DFT results

monoclinic zirconia, Be at the Zr position, charge -1, spin 1/2, about C1 symmetry, nucleus: Zr with 7 O at 2.03 to 2.38 Å, 2.12 Å from the atom with the most spin by HSE06 (remark: this charge is never the stable one; the isotropic part is numerically unsure by about 3 MHz; the isotropic part lacks core polarization) -> ⁹¹Zr Fermi contact term A_iso 21.0 MHz